Simulation summary

TaNbC (space group Pnma) was studied in r2SCAN, where its average atomic basin volume of tantalum from Bader analysis equals 15.9 Å³, its average atomic basin volume of niobium from Bader analysis equals 14.6 Å³ and its average atomic basin volume of carbon from Bader analysis equals 11.3 Å³.

tetragonal niobium vanadium boride (Nb2VB2) (space group P4/mbm, tetragonal) was studied in r2SCAN, where its average atomic basin volume of niobium from Bader analysis equals 13.1 Å³, its average atomic basin volume of vanadium from Bader analysis equals 10.8 Å³ and its average atomic basin volume of boron from Bader analysis equals 10.8 Å³.

Within r2SCAN, orthorhombic intermetallic CoPd2 (space group Immm, orthorhombic) is found to have an average atomic basin volume of cobalt from Bader analysis of 11.0 Å³ and an average atomic basin volume of palladium from Bader analysis of 15.3 Å³.

Within r2SCAN, triclinic Ag2B4O7 (space group P-1, triclinic) is found to have an average atomic basin volume of silver from Bader analysis of 19.4 Å³, an average atomic basin volume of boron from Bader analysis of 1.4 Å³ and an average atomic basin volume of oxygen from Bader analysis of 13.2 Å³.

Within r²SCAN+rVV10, monoclinic C13H17FO2 (space group C2, monoclinic) is found to have an average atomic basin volume of carbon from Bader analysis of 9.4 Å³, an average atomic basin volume of hydrogen from Bader analysis of 6.4 Å³, an average atomic basin volume of oxygen from Bader analysis of 14.7 Å³ and an average atomic basin volume of fluorine from Bader analysis of 16.2 Å³.

rhombohedral indium tantalum niobium sulfide (In2TaNb2S6) (space group R32, rhombohedral) was studied in r²SCAN+rVV10, where its average atomic basin volume of indium from Bader analysis equals 28.6 Å³, its average atomic basin volume of tantalum from Bader analysis equals 13.0 Å³, its average atomic basin volume of niobium from Bader analysis equals 13.1 Å³ and its average atomic basin volume of sulfur from Bader analysis equals 23.0 Å³.

Within r2SCAN, monoclinic intermetallic Ca4NiCu (space group C2/c, monoclinic) is found to have an average atomic basin volume of calcium from Bader analysis of 19.6 Å³, an average atomic basin volume of nickel from Bader analysis of 40.1 Å³ and an average atomic basin volume of copper from Bader analysis of 50.7 Å³.

Within r2SCAN, orthorhombic intermetallic La3Rh (space group Pnma, orthorhombic) is found to have an average atomic basin volume of lanthanum from Bader analysis of 31.8 Å³ and an average atomic basin volume of rhodium from Bader analysis of 31.4 Å³.

Within r2SCAN, triclinic Cs4H4Te2O10·10H2O (space group P-1, triclinic) is found to have an average atomic basin volume of cesium from Bader analysis of 35.2 Å³, an average atomic basin volume of hydrogen from Bader analysis of 1.9 Å³, an average atomic basin volume of tellurium from Bader analysis of 8.8 Å³ and an average atomic basin volume of oxygen from Bader analysis of 17.7 Å³.

monoclinic C2H2BF3IN (space group P2_1/c, monoclinic) was studied in r²SCAN+rVV10, where its average atomic basin volume of carbon from Bader analysis equals 8.9 Å³, its average atomic basin volume of hydrogen from Bader analysis equals 4.8 Å³, its average atomic basin volume of boron from Bader analysis equals 1.1 Å³, its average atomic basin volume of nitrogen from Bader analysis equals 17.0 Å³, its average atomic basin volume of iodine from Bader analysis equals 44.9 Å³ and its average atomic basin volume of fluorine from Bader analysis equals 15.8 Å³.

Within r2SCAN, tetragonal intermetallic Mg3Au4Zn (space group P4/mmm, tetragonal) is found to have an average atomic basin volume of magnesium from Bader analysis of 5.6 Å³, an average atomic basin volume of gold from Bader analysis of 26.8 Å³ and an average atomic basin volume of zinc from Bader analysis of 12.0 Å³.

half-Heusler FeTeTi was studied in r2SCAN, where its average atomic basin volume of iron from Bader analysis equals 14.3 Å³, its average atomic basin volume of titanium from Bader analysis equals 10.8 Å³ and its average atomic basin volume of tellurium from Bader analysis equals 24.8 Å³.